According to r2SCAN+rVV10, Pt(110) (Fm-3m) on top of B6As(01-12) (R-3m) has a smallest cross-interface atomic separation of 2.06 Å and an interface dipole Δ of 0.326 eV.

At the r2SCAN with hybrid band edges level, a GaN channel with an a-BaTiO3 dielectric (remark: a learned potential made the glass; this method failed a lab check: barrier for electrons) shows an electron barrier height of 1.90 eV.

According to r2SCAN+rVV10 with HSE06 band edges, the Ga(001) (Cmce)/SnSe2(0001) (P-3m1) interface (remark: this method failed a lab check: a barrier's change between two metals on one substrate) has an electron barrier height of 0.165 eV and a hole barrier height of 1.10 eV.

At the HSE06 with r2SCAN's spin-orbit shift level, a bilayer with PtSTe on top of MoSTe shows a computed E_g(bottom layer) of 1.49 eV and a computed E_g(top layer) of 1.23 eV.

At the r2SCAN+rVV10 level, TiB2(10-11) (P6/mmm) on top of ScAl3(100) (Pm-3m) shows a work per unit area to separate the interface into two free surfaces of 3.12 J/m², a smallest cross-interface atomic separation of 2.27 Å and a contact potential V_c of 0.850 eV.

According to r2SCAN+rVV10 with HSE06 band edges, Fddd InOF(100) on F-43m SiGe(110) has a valence band offset E_v(film) − E_v(substrate) of -3.51 eV and a conduction band offset E_c(film) − E_c(substrate) of -1.37 eV.

At the r2SCAN+rVV10 with HSE06 band edges level, Fm-3m MgS(100) on P42/ncm AuI(001) shows a valence band offset E_v(film) − E_v(substrate) of -0.821 eV and a conduction band offset E_c(film) − E_c(substrate) of 0.912 eV.

According to r2SCAN+rVV10, P63/mmc BN(0001) on Fm-3m PbTe(100) has a work per unit area to separate the interface into two free surfaces of 0.331 J/m², a smallest cross-interface atomic separation of 3.64 Å and an interface dipole Δ of -0.283 eV.

At the DFT-r2SCAN level, HfTaNb2P3S in P3m1, No. 156 shows a magnetic moment of 0.0 Bohr magnetons per atom.

At the r2SCAN+rVV10 with HSE06 band edges level, HfO2(10-1) (P2_1/c) deposited on AlInN2(110) (Pmc2_1) [wurtzite (10-10)] shows a valence band offset E_v(film) − E_v(substrate) of -1.28 eV and a conduction band offset E_c(film) − E_c(substrate) of 1.87 eV.

According to r2SCAN+rVV10, Pm-3m KMgF3(100) on F-43m AlAs(100) has a work per unit area to separate the interface into two free surfaces of 0.971 J/m², a smallest cross-interface atomic separation of 1.81 Å and an interface dipole Δ of -1.55 eV.

At the r2SCAN+rVV10 with HSE06 band edges level, MgAl2O4(100) (Fd-3m) deposited on InP(100) (F-43m), lattice match 2 shows a valence band offset E_v(film) − E_v(substrate) of -3.11 eV and a conduction band offset E_c(film) − E_c(substrate) of 2.78 eV.

According to r2SCAN+rVV10, P42/mnm SnO2(101) on P-31m BaSb2O6(11-20) has a work per unit area to separate the interface into two free surfaces of 1.38 J/m², a smallest cross-interface atomic separation of 2.04 Å and an interface dipole Δ of 1.30 eV.

At the DFT-r2SCAN level, Hf3ZnN in Pm-3m (partner: Mg(0001)) shows a W_adh with Mg(0001) (DFT, r²SCAN) of 2.09 J/m².

According to r2SCAN+rVV10, a bilayer with In2Se3-up on top of HfSeS has an interlayer adhesion energy of 13.3 meV/Å², a vdW gap width of 3.38 Å and an interface dipole Δ of 0.00646 eV.

According to DFT-HSE06, W5O12 in P21 has a computed band gap of 0.0 eV.

At the r2SCAN+rVV10 level, W5Si3(100) (I4/mcm) on top of CaCrO4(110) (I4_1/amd) shows a smallest cross-interface atomic separation of 1.95 Å and an interface dipole Δ of -1.04 eV.

At the r2SCAN+rVV10 level, Pm-3m LaSn3(100) on Fm-3m KBr(100) shows a smallest cross-interface atomic separation of 3.27 Å and an interface dipole Δ of 1.44 eV.

According to r2SCAN+rVV10 with HSE06 band edges, P2/c ScNbO4(110) on Fm-3m HfO2(110) has a valence band offset E_v(film) − E_v(substrate) of -0.651 eV and a conduction band offset E_c(film) − E_c(substrate) of -0.946 eV.

At the HSE06+SOC level, the Ge/MgS heterojunction, coherently strained to (110)-oriented GaAs (remark: this method failed a lab check: barrier for electrons) shows a conduction band offset E_c(second layer) − E_c(first layer) of 0.505 eV.

According to r2SCAN+rVV10, the Td-MoTe2/1L α-In2Se3 (tetrahedral In down) contact has an unrelaxed separation energy per unit area of 0.247 J/m², a height of the monolayer above the substrate surface of 3.35 Å, a work function Φ of the contact of 4.71 eV and a vacuum level with the sheet relative to that without it of 1.38 eV.

At the band alignment in G0W0 (on r2SCAN's bands) level, the (2-1-12) surface of SrNiTeO6 in P312 shows a G₀W₀ ionisation potential (IP) of 7.34 eV and a G0W0 electron affinity of 4.30 eV.

At the a dielectric-dependent hybrid+SOC level, the SrSn0.5Ti0.5O3/SrSnO3 heterojunction, coherently strained to (001)-oriented Ba0.5Pb0.5TiO3 (remark: this method failed a lab check: barrier for electrons) shows a conduction band offset E_c(second layer) − E_c(first layer) of -1.16 eV.

At the r2SCAN+rVV10 with HSE06 band edges level, a film of Ir(001) on Hf-terminated SrHfO3(010) (orthorhombic perovskite structure) shows an electron barrier height of 3.08 eV.

According to r2SCAN+rVV10, Ti2GaC(0001) (P6_3/mmc) on top of AlGaN2(010) (Pmc2_1) [wurtzite (10-10)] (remark: this method failed a lab check: work of separation) has a work per unit area to separate the interface into two free surfaces of 4.10 J/m².

At the HSE06+SOC level, the GaAsSb (Sb fraction 0.75)/GaAs heterojunction, coherently strained to (001)-oriented In0.3125Ga0.6875As shows a conduction band offset E_c(second layer) − E_c(first layer) of -0.378 eV, a valence band offset E_v(first layer) − E_v(second layer) of 0.640 eV, a computed E_g(first layer) of 0.692 eV and a computed E_g(second layer) of 0.954 eV.

At the r2SCAN+rVV10 with HSE06 band edges level, Sr3Sn2O7(100) (Cmcm) deposited on AlGaAs2(001) (P-4m2) [zincblende (100)] shows a valence band offset E_v(film) − E_v(substrate) of -2.95 eV and a conduction band offset E_c(film) − E_c(substrate) of -0.571 eV.

At the r2SCAN+rVV10 with HSE06 band edges level, P4/mmm FePt(100) on Cmcm DyCl3(010) (remark: this method failed a lab check: a barrier's change between two metals on one substrate; 4f levels left out) shows an electron barrier height of 0.303 eV and a hole barrier height of 4.48 eV.

At the r2SCAN+rVV10 level, PrB6(111) (Pm-3m) on top of MgBr2(0001) (P-3m1) (remark: this method failed a lab check: work of separation) shows a work per unit area to separate the interface into two free surfaces of 0.254 J/m².

According to r2SCAN+rVV10, Al(111) (Fm-3m) on top of CuI(111)A (F-43m), lattice match 3 (remark: this method failed a lab check: work of separation) has a work per unit area to separate the interface into two free surfaces of 0.924 J/m².

At the r2SCAN+rVV10 level, IrO2(100) (P4_2/mnm) on top of CaSc2O4(100) (Pnma), lattice match 3 (remark: this method failed a lab check: work of separation) shows a work per unit area to separate the interface into two free surfaces of 1.50 J/m².

At the r2SCAN+rVV10 with HSE06 band edges level, LaCrO3(100) (Pnma) deposited on NdGaO3(001) (Pnma) (remark: 4f levels left out) shows a valence band offset E_v(film) − E_v(substrate) of 0.921 eV and a conduction band offset E_c(film) − E_c(substrate) of -0.347 eV.